Calculated properties

Q: What does GGA-PBEsol give for Sc3TiO (Pm-3m) (remark: not the ground state)?
A: The D(E) averaged from about 0.2 eV below to about 0.2 eV above EF is 1.294 states/eV per atom, the spin polarisation near the Fermi level is -8.86 %, the arithmetic mean of the Voigt and Reuss shear moduli is 47.46 GPa, the VRH-averaged elastic modulus E is 122.0 GPa, the stiffness matrix element C11 is 131.0 GPa and the stiffness matrix element C12 is 76.44 GPa.

Task: estimate the HISS result for Ca6Al2O (Fm-3m).
Answer: D(E) averaged from about 0.2 eV below to about 0.2 eV above EF 0.854 states/eV per atom, stiffness matrix element C11 12.34 GPa, stiffness matrix element C12 50.16 GPa and stiffness matrix element C44 38.79 GPa

Task: estimate the PBEsol+SOC result for PdNi2Cd (P4/mmm).
Answer: D(E) averaged from about 0.2 eV below to about 0.2 eV above EF 1.063 states/eV per atom, maximum site-projected spin moment 0.445 μ_B and largest absolute orbital contribution to an atom's magnetic moment 0.039 μ_B

Task: estimate the GGA-PBEsol result for ZnAg (Fd-3m).
Answer: D(E) averaged from about 0.2 eV below to about 0.2 eV above EF 0.274 states/eV per atom

Q: What does HSE give for HfTiSi (P4/nmm)?
A: The D(E) averaged from about 0.2 eV below to about 0.2 eV above EF is 0.549 states/eV per atom.

Task: estimate the HSE result for Y2Sn (P4/nmm).
Answer: D(E) averaged from about 0.2 eV below to about 0.2 eV above EF 0.378 states/eV per atom, arithmetic mean of the Voigt and Reuss shear moduli 42.09 GPa, VRH-averaged elastic modulus E 102.5 GPa, stiffness matrix element C11 96.82 GPa, stiffness matrix element C12 41.81 GPa and stiffness matrix element C13 30.87 GPa

Task: estimate the MS-PBEl result for Pd6SbTe2 (I4mm) (+0.5% biaxial strain in the (001) plane).
Answer: D(E) averaged from about 0.2 eV below to about 0.2 eV above EF 0.491 states/eV per atom

Q: What does GGA-PBEsol give for MgLa2TaO6 (R-3) (-3% biaxial strain in the (11-20) plane)?
A: The D(E) averaged from about 0.2 eV below to about 0.2 eV above EF is 0.376 states/eV per atom, the strain energy is 21.33 meV atom⁻¹ and the average of the two in-plane principal stresses (tension taken as positive) is -9.529 GPa.

Q: What does r²SCAN give for Cu3Al (P6_3/mmc)?
A: The D(E) averaged from about 0.2 eV below to about 0.2 eV above EF is 0.303 states/eV per atom.

Q: What does r2SCAN+SOC give for Ta2Se3 (P2_1/m)?
A: The D(E) averaged from about 0.2 eV below to about 0.2 eV above EF is 0.378 states/eV per atom.

Task: estimate the r²SCAN result for Fe3Co4 (R3).
Answer: D(E) averaged from about 0.2 eV below to about 0.2 eV above EF 0.765 states/eV per atom, spin polarisation near the Fermi level -65.95 % and maximum site-projected spin moment 2.895 μ_B

Task: estimate the r2SCAN+SOC result for Ta2CrMn (Fm-3m).
Answer: D(E) averaged from about 0.2 eV below to about 0.2 eV above EF 0.759 states/eV per atom

Q: What does BEEF-vdW give for BaCaMg4Bi4 (Cmmm)?
A: The D(E) averaged from about 0.2 eV below to about 0.2 eV above EF is 0.036 states/eV per atom.

Q: What does r²SCAN give for MgAgPt3Si (R3m)?
A: The D(E) averaged from about 0.2 eV below to about 0.2 eV above EF is 0.285 states/eV per atom.

Q: What does BLYP give for LaIrCoO6 (P312) (at 4 GPa)?
A: The D(E) averaged from about 0.2 eV below to about 0.2 eV above EF is 0.479 states/eV per atom, the spin polarisation near the Fermi level is 9.79 % and the maximum site-projected spin moment is 1.042 μ_B.

Q: What does WC give for CuIrNiAl (Pmmm)?
A: The D(E) averaged from about 0.2 eV below to about 0.2 eV above EF is 0.429 states/eV per atom and the mean Fermi velocity ⟨vF⟩ is 3.783 10⁵ m/s.